Calculated properties

TASK gives C replacing O near the interface of an amorphous HfO2 layer on amorphous InGa3Zn2O8 (at a depth of 1.9 Å in amorphous InGa3Zn2O8 from interface 1) (remark: one site in one model; a metastable level in HSE06; includes a wider rearrangement of the stack; the same calculation in HSE06 missed its lab check) a (+1/0) charge transition level above the VBM of amorphous InGa3Zn2O8 of 1.63 eV.
HSE06 on r2SCAN geometries gives a Zn atom (bonded to 4 O; to 5 O without the defect; 3.28 Å from the defect) at interstitial H (charge -1; as H on metal; nearest metals Zn at 1.6 Å, Zn at 1.7 Å, Zn at 2.8 Å, Zn at 2.8 Å and Ga at 2.9 Å) in a-InGaZnO (In:Ga:Zn = 1:3:6) (remark: such values missed their lab check; a learned potential made the glass; usually not the lowest form at this charge; includes a lasting rearrangement of the glass) an electric quadrupole interaction constant C_Q(⁶⁷Zn) of -21.0 MHz.